DFT results

According to rev-vdW-DF2, 4-layer GaS with AbbA BccB CaaC BccB stacking (stacking sequence read from the bottom up, capital letters denote anions) (remark: not checked against measurements) has an atom-averaged electrostatic potential of layer 2 minus that of layer 1 (counting from the bottom) of -8.5 mV, an atom-averaged electrostatic potential of layer 3 minus that of layer 2 (counting from the bottom) of -17.1 mV and an atom-averaged electrostatic potential of layer 4 minus that of layer 3 (counting from the bottom) of 8.4 mV. According to optB88-vdW//rev-vdW-DF2, chd adsorbed on Ir(111) precovered with 2.5 Me-amd per nm² (1.61 nm² cell, Me-amd: N,N'-dimethylacetamidinate, chd: 1,3-cyclohexadiene) (remark: the same calculation in rev-vdW-DF2 missed its lab check on clean surfaces; the clean surface's cell may differ in width) has a weakening of adsorption relative to the clean surface (positive if weaker) of 0.81 eV. According to HSE06, interstitial carbon near the 4H-SiC(0001)/Al2O3 interface (3.6 Å into the 4H-SiC from interface 2, the C face, (000-1), of 4H-SiC against Al2O3, bonded to 1 C + 3 Si at charge +2, bonded to 1 C + 3 Si at charge -2, Fermi level at the VBM of 4H-SiC, against graphite) (remark: one site in one model; not checked against measurements) has a formation energy of the +2 charge state of 1.53 eV and a formation energy of the -1 charge state of 5.60 eV. According to rev-vdW-DF2, the atomic H adsorbate on the Ti5Si3 (0001) facet terminated by both Si and Ti (2.1 H atoms per nm², energetically preferred site) has a H height above the topmost atoms of the clean surface of 0.60 Å, a distance from the hydrogen atom to its nearest titanium neighbor of 1.95 Å and an AIM atomic charge q_H of -0.64 e.